Simulation summary

Crystal, Case, Method, Remark, Result
amorphous In-Ga-Zn oxide (In:Ga:Zn = 2:3:1), "O atom (of a hydroxyl; neighbours Ga at 1.91 Å (which has 5 O), In at 2.37 Å (6 O); H at 0.974 Å; 0.97 Å from the defect) at interstitial H (charge +1; as a hydroxyl; nearest metals Ga at 2.3 Å, Ga at 2.6 Å, In at 2.6 Å, In at 3.0 Å and Ga at 3.0 Å), 1 eV broadening, energy scale calibrated to ZnO's measured peak", r²SCAN with a full core hole, such values missed their lab check; a learned potential made the glass, "O K-edge XANES onset energy at σ = 0.25 Mb 533.22 eV; E_centroid (O K-edge XAS, 528–548 eV) 539.17 eV; photon energy of the 1st of 3 absorption maxima at the oxygen K edge 536.2 eV; energy position of oxygen K-edge XANES peak 2 of 3 537.8 eV; oxygen K-edge NEXAFS peak position (3rd peak out of 3) 540.9 eV"
"a-InGaZnO4 (low density, 4.75 g/cc)", "O atom (neighbours Zn at 1.96 Å (which has 4 O), In at 2.17 Å (5 O), In at 2.18 Å (6 O), In at 2.27 Å (5 O)), undefected host, quenched structure no. 8, broadening width 1 eV, energies corrected to reproduce the experimental peak in ZnO", r²SCAN with half a core hole, such values missed their lab check; a learned potential made the glass, "O K-edge XANES onset energy at σ = 0.25 Mb 531.49 eV; E_centroid (O K-edge XAS, 528–548 eV) 538.54 eV; photon energy of the 1st of 3 absorption maxima at the oxygen K edge 533.4 eV; energy position of oxygen K-edge XANES peak 2 of 3 535.5 eV; oxygen K-edge NEXAFS peak position (3rd peak out of 3) 537.5 eV"
amorphous In-Ga-Zn oxide (In:Ga:Zn = 3:1:1), O atom (of those within 4 Å) whose 1s level changes most at an O vacancy (charge +2), r²SCAN with half a core hole, such values missed their lab check; a learned potential made the glass; some sites aren't minima in HSE06; some sites include a lasting rearrangement of the glass, "⟨E_onset⟩ of the O K edge (mean of 4 sites coordinated to 3 In, σ_abs = 0.25 Mb, broadening 1 eV, aligned to exp. ZnO peak) 531.07 eV; ⟨E_onset⟩ of the O K edge (mean of 4 sites coordinated to 4 In, σ_abs = 0.25 Mb, broadening 1 eV, aligned to exp. ZnO peak) 530.96 eV; O K-edge XAS onset energy averaged over the 5 sites coordinated by 1 In, 1 Ga and 1 Zn (at a cross section of 0.25 Mb, broadened by 1 eV, aligned to the experimental ZnO peak) 531.44 eV; spectral center of mass of the oxygen K-edge XAS within 528–548 eV, after 1 eV broadening and alignment to the measured ZnO peak, mean over 34 sites 538.52 eV; min E_centroid across 34 sites for O K-edge XAS (528–548 eV, 1 eV broadening, calibrated on the measured ZnO peak) 537.78 eV; max E_centroid across 34 sites for O K-edge XAS (528–548 eV, 1 eV broadening, calibrated on the measured ZnO peak) 539.11 eV"
amorphous InZnO_x (In/Zn = 1/2), "O atom (neighbours Zn at 1.97 Å (which has 4 O), Zn at 2.00 Å (4 O), In at 2.12 Å (6 O), Zn at 2.19 Å (5 O)), undefected host, quenched structure no. 3, broadening width 1 eV, energies corrected to reproduce the experimental peak in ZnO", r²SCAN with a full core hole, such values missed their lab check; a learned potential made the glass, "O K-edge XANES onset energy at σ = 0.25 Mb 531.63 eV; E_centroid (O K-edge XAS, 528–548 eV) 538.50 eV; photon energy of the 1st of 4 absorption maxima at the oxygen K edge 533.3 eV; energy position of oxygen K-edge XANES peak 2 of 4 536.5 eV; oxygen K-edge NEXAFS peak position (3rd peak out of 4) 538.9 eV; O K-edge XANES peak energy (peak 4 of 4) 543.7 eV"
amorphous In-Ga-Zn oxide (In:Ga:Zn = 1:3:6), "O atom (neighbours Ga at 1.81 Å (which has 4 O), Zn at 1.90 Å (4 O), Zn at 1.97 Å (4 O); 2.46 Å from the defect) at an O vacancy (charge 0; the missing O was bonded to 2 Ga and 2 Zn; nearest metals Ga at 1.5 Å, Zn at 1.6 Å, Zn at 2.3 Å, Ga at 2.7 Å and Ga at 3.5 Å), 1 eV broadening, energy scale calibrated to ZnO's measured peak", r²SCAN with half a core hole, such values missed their lab check; a learned potential made the glass, "O K-edge XANES onset energy at σ = 0.25 Mb 531.75 eV; E_centroid (O K-edge XAS, 528–548 eV) 538.85 eV; photon energy of the 1st of 3 absorption maxima at the oxygen K edge 532.8 eV; energy position of oxygen K-edge XANES peak 2 of 3 536.8 eV; oxygen K-edge NEXAFS peak position (3rd peak out of 3) 542.8 eV"
amorphous Ga-Zn oxide (Ga:Zn = 5:1), "O atom (of a hydroxyl; neighbours Ga at 1.96 Å (which has 5 O), Ga at 1.97 Å (5 O); H at 1.005 Å; 1.01 Å from the defect) at interstitial H (charge +1; as a hydroxyl; nearest metals Ga at 2.3 Å, Ga at 2.4 Å, Ga at 2.5 Å, Ga at 2.6 Å and Ga at 3.4 Å), 1 eV broadening, energy scale calibrated to ZnO's measured peak", r²SCAN with a full core hole, such values missed their lab check; a learned potential made the glass; includes a lasting rearrangement of the glass, "O K-edge XANES onset energy at σ = 0.25 Mb 533.61 eV; E_centroid (O K-edge XAS, 528–548 eV) 539.85 eV; photon energy of the 1st of 5 absorption maxima at the oxygen K edge 535.3 eV; energy position of oxygen K-edge XANES peak 2 of 5 537.4 eV; oxygen K-edge NEXAFS peak position (3rd peak out of 5) 539.6 eV; O K-edge XANES peak energy (peak 4 of 5) 543.1 eV"
amorphous In-Ga oxide (In:Ga = 1:2), "O atom (neighbours Ga at 1.82 Å (which has 4 O), Ga at 2.07 Å (6 O), In at 2.12 Å (6 O)), defect-free, quenched sample 2, 1 eV broadening, energy scale calibrated to ZnO's measured peak", r²SCAN with a full core hole, such values missed their lab check; a learned potential made the glass, "O K-edge XANES onset energy at σ = 0.25 Mb 531.93 eV; E_centroid (O K-edge XAS, 528–548 eV) 538.48 eV; photon energy of the 1st of 3 absorption maxima at the oxygen K edge 533.4 eV; energy position of oxygen K-edge XANES peak 2 of 3 535.6 eV; oxygen K-edge NEXAFS peak position (3rd peak out of 3) 540.2 eV"
amorphous 2:1:3 indium-gallium-zinc oxide, "O atom (neighbours Ga at 1.84 Å (which has 4 O), Zn at 2.01 Å (3 O), Zn at 2.07 Å (4 O), In at 2.23 Å (6 O); 2.29 Å from the defect) at an O vacancy (charge +2; the missing O was bonded to 1 Ga and 2 Zn; nearest metals Zn at 2.0 Å, Ga at 2.4 Å, Zn at 2.7 Å, Zn at 2.8 Å and Ga at 3.3 Å), 1 eV line broadening, absolute energy scale set by the measured peak of ZnO", r²SCAN with half a core hole, such values missed their lab check; a learned potential made the glass; includes a lasting rearrangement of the glass, "O K-edge XANES onset energy at σ = 0.25 Mb 532.22 eV; E_centroid (O K-edge XAS, 528–548 eV) 538.94 eV; photon energy of the 1st of 3 absorption maxima at the oxygen K edge 533.6 eV; energy position of oxygen K-edge XANES peak 2 of 3 537.6 eV; oxygen K-edge NEXAFS peak position (3rd peak out of 3) 546.4 eV"